First-principles data

OsAl (space group Pm3̄m, cubic), vacancy-mediated migration of Pd, on Os's site, paired with a vacancy of Os; r2SCAN (remark: not checked against measurements; an upper bound; activation energies built on it missed their lab check); migration barrier (in all three dimensions): 3.06 eV; top of the highest hop in which the guest moves (above the lowest guest-vacancy pair): 2.18 eV
Pd2Si (space group P-62m), In migration by the vacancy mechanism, on Pd's site, paired with a vacancy of Pd; PBEsol on r2SCAN geometries (remark: not checked against measurements; activation energies built on it missed their lab check); migration barrier (within the (001) plane): 1.35 eV; upper bound on the migration barrier (in all three dimensions): 1.76 eV; top of the highest hop in which the guest moves (above the lowest guest-vacancy pair): 1.35 eV
zinc-blende GaP (space group F-43m), Y migration by the vacancy mechanism, path: the lowest for long-range travel, on Ga's site, paired with a vacancy of Ga, charge -3; r2SCAN (remark: not checked against measurements); migration barrier: 2.53 eV; migration volume (positive if pressure raises the barrier): 0.5 Å³; slope of the migration barrier with tensile biaxial strain in the (001) plane (minimum over orientations): -56 meV/%; slope of the migration barrier with tensile biaxial strain in the (001) plane (maximum over orientations): 77 meV/%; slope of the migration barrier with tensile strain under uniaxial stress along [110] (minimum over orientations): -40 meV/%; slope of the migration barrier with tensile strain under uniaxial stress along [110] (maximum over orientations): 90 meV/%
W (space group Pm-3n), Cr migration by the vacancy mechanism, on W's site, paired with a vacancy of W; optB86b-vdW on r2SCAN geometries (remark: not checked against measurements); migration barrier (along [100]): 2.60 eV; upper bound on the migration barrier (in all three dimensions): 2.63 eV; top of the highest hop in which the guest moves (above the lowest guest-vacancy pair): 2.60 eV; solute-vacancy binding energy (positive if they attract): -0.03 eV
ZrB₂ (space group P6/mmm, hexagonal), vacancy-mediated migration of Y, on Zr's site, paired with a vacancy of Zr; optB86b-vdW on r2SCAN geometries (remark: not checked against measurements; activation energies built on it missed their lab check); migration barrier (within the (001) plane): 5.92 eV; upper bound on the migration barrier (in all three dimensions): 8.73 eV; top of the highest hop in which the guest moves (above the lowest guest-vacancy pair): 4.76 eV
RhAl (space group Pm3̄m, cubic), vacancy-mediated migration of Ca, on Al's site, paired with a vacancy of Al; RPBE on r2SCAN geometries (remark: not checked against measurements; an upper bound; activation energies built on it missed their lab check); migration barrier (in all three dimensions): 1.78 eV; top of the highest hop in which the guest moves (above the lowest guest-vacancy pair): 1.23 eV
Ti (space group P63/mmc), Fe migration by the vacancy mechanism, on Ti's site, paired with a vacancy of Ti; PBEsol on r2SCAN geometries (remark: not checked against measurements; a lower path may be missing); migration barrier (within the (001) plane): 0.62 eV; top of the highest hop in which the guest moves (above the lowest guest-vacancy pair): 0.62 eV
W₂C (space group P3̄1m, trigonal), vacancy-mediated migration of Be, on W's site, paired with a vacancy of W; PBEsol on r2SCAN geometries (remark: not checked against measurements; activation energies built on it missed their lab check); migration barrier (within the (001) plane): 2.52 eV; upper bound on the migration barrier (in all three dimensions): 2.83 eV; top of the highest hop in which the guest moves (above the lowest guest-vacancy pair): 2.37 eV
TaB₂ (space group P6/mmm, hexagonal), Tiᵢ migration; RPBE on r2SCAN geometries (remark: not checked against measurements); migration barrier (within the (001) plane): 1.83 eV; migration barrier (in all three dimensions): 1.92 eV; solution energy at the highest saddle (against bulk Ti): 10.67 eV; energy of the true interstitial above the lowest form, where it takes a host atom's site: 0.44 eV; migration barrier as a true interstitial, never resting on a host atom's site: 1.48 eV
WC (space group P6̄m2, hexagonal), Inᵢ migration; PBEsol on r2SCAN geometries (remark: not checked against measurements); migration barrier (within the (001) plane): 1.71 eV; solution energy at the highest saddle (against bulk In): 15.85 eV; energy of the true interstitial above the lowest form, where it takes a host atom's site: 1.58 eV; migration barrier as a true interstitial, never resting on a host atom's site: 3.25 eV
diffusion of the pair of substitutional Sn and a vacancy on Al sites in bulk θ-CuAl2; RPBE (remark: not checked against measurements); migration barrier: 0.74 eV
TiTaN₂ (space group I4₁/amd, tetragonal), Auᵢ migration, an ordered alloy; optB86b-vdW on r2SCAN geometries (remark: not checked against measurements); migration barrier (along [100]): 2.13 eV; migration barrier (in all three dimensions): 2.26 eV; solution energy at the highest saddle (against bulk Au): 12.51 eV; energy of the true interstitial above the lowest form, where it takes a host atom's site: 1.31 eV; migration barrier as a true interstitial, never resting on a host atom's site: 0.93 eV
ZrSi₂ (space group Cmcm, orthorhombic), Irᵢ migration, axes c < a < b; RPBE on r2SCAN geometries (remark: not checked against measurements); migration barrier (along [100]): 3.10 eV; upper bound on the migration barrier (within the (010) plane): 3.14 eV; upper bound on the migration barrier (in all three dimensions): 5.63 eV; solution energy at the highest saddle (against bulk Ir): 2.12 eV
Rh (space group Fm3̄m, cubic), vacancy-mediated migration of Be, on Rh's site, paired with a vacancy of Rh; PBEsol on r2SCAN geometries (remark: not checked against measurements); migration barrier (in all three dimensions): 1.37 eV; top of the highest hop in which the guest moves (above the lowest guest-vacancy pair): 0.49 eV; solute-vacancy binding energy (positive if they attract): 0.02 eV
NiAl (space group Pm3̄m, cubic), vacancy-mediated migration of La, on Ni's site, paired with a vacancy of Ni; PBEsol on r2SCAN geometries (remark: not checked against measurements; activation energies built on it missed their lab check); migration barrier (in all three dimensions): 2.42 eV; top of the highest hop in which the guest moves (above the lowest guest-vacancy pair): 2.42 eV
HfC (space group Fm3̄m, cubic), vacancy-mediated migration of Pd, on Hf's site, paired with a vacancy of Hf; r2SCAN (remark: not checked against measurements; a lower path may be missing; activation energies built on it missed their lab check); migration barrier (in all three dimensions): 5.64 eV; top of the highest hop in which the guest moves (above the lowest guest-vacancy pair): 3.64 eV
AuAl2 (space group Fm-3m), V migration by the vacancy mechanism, on Al's site, paired with a vacancy of Al; PBEsol on r2SCAN geometries (remark: not checked against measurements; activation energies built on it missed their lab check); migration barrier (in all three dimensions): 1.28 eV; top of the highest hop in which the guest moves (above the lowest guest-vacancy pair): 1.28 eV
V₂AlC (space group P6₃/mmc, hexagonal), Sbᵢ migration; RPBE on r2SCAN geometries (remark: not checked against measurements); migration barrier (within the (001) plane): 1.46 eV; upper bound on the migration barrier (in all three dimensions): 7.13 eV; solution energy at the highest saddle (against bulk Sb): 5.67 eV; energy of the true interstitial above the lowest form, where it takes a host atom's site: 1.44 eV; migration barrier as a true interstitial, never resting on a host atom's site: 5.18 eV
NbSi2 (space group P6222), Au migration by the vacancy mechanism, on Nb's site, paired with a vacancy of Nb; r2SCAN (remark: not checked against measurements; an upper bound; activation energies built on it missed their lab check); migration barrier (along [001]): 5.12 eV; upper bound on the migration barrier (in all three dimensions): 5.53 eV; top of the highest hop in which the guest moves (above the lowest guest-vacancy pair): 1.14 eV
diffusion of the interstitial C along the coincidence interface of C54 TiSi2(001) with Ru(0001), matched at 1:3 surface cells, rotated by 29.9°, Ru strained by 2% and 1.4%, with a the shortest axis and c the longest; r2SCAN (remark: this method missed its lab check; an idealized interface); migration barrier (along [110]): 1.26 eV; migration barrier (in the plane, perpendicular to [110]): 1.50 eV; migration barrier in the easiest direction minus the bulk's: 0.28 eV; migration barrier in the easiest direction minus the bulk's, plus the segregation energy: -0.44 eV
Ta₄N₃ (space group I4/mmm, tetragonal), Ptᵢ migration, vacancy-ordered rock-salt structure; RPBE on r2SCAN geometries (remark: not checked against measurements; a lower path may be missing); migration barrier (within the (001) plane): 3.81 eV; upper bound on the migration barrier (in all three dimensions): 4.05 eV; solution energy at the highest saddle (against bulk Pt): 8.21 eV
Mo₂C (space group Pbcn, orthorhombic), Pdᵢ migration, axes a < c < b; RPBE on r2SCAN geometries (remark: not checked against measurements); migration barrier (along [001]): 0.85 eV; migration barrier (in all three dimensions): 1.78 eV; solution energy at the highest saddle (against bulk Pd): 6.14 eV
atomic silicon adsorbed on the Si-terminated (112) surface of MoSi₂ in the C11b structure, top atoms shifted to the lowest form found in the cut's own cell; RPBE (remark: the same calculation in r2SCAN missed its lab check on pure metals' adatoms; may depend on the cell's size; this form of the face wouldn't be stable in equilibrium); migration barrier (across [11-1]): 0.64 eV
MoN (space group Pnma, orthorhombic), vacancy-mediated migration of Pd, on Mo's site, paired with a vacancy of Mo, axes b < c < a; optB86b-vdW on r2SCAN geometries (remark: not checked against measurements; the perfect host can distort, which makes this less sure; a structure wasn't relaxed in its final electronic state; activation energies built on it missed their lab check); migration barrier (along [010]): 2.81 eV; upper bound on the migration barrier (in all three dimensions): 2.93 eV; top of the highest hop in which the guest moves (above the lowest guest-vacancy pair): 0.77 eV